DFT results

r2SCAN predicts that a Ga_Sn center (site 1 of 2) in trigonal Au4Ag5InSn2 [P3m1, No. 156] (substituted fraction x = 1/8) has a cell length a of 3.066 Å, a lattice parameter c of 28.18 Å, a mean dopant–neighbour distance over the 12 closest atoms of 2.997 Å and a change in average atomic volume of -0.937 %.

r2SCAN gives a Ge_C center in antiperovskite Ni3ZnC (substituted fraction x = 1/8) a cell length a of 3.782 Å, a mean dopant–neighbour distance over the 6 closest atoms of 2.267 Å and a change in average atomic volume of 3.406 %.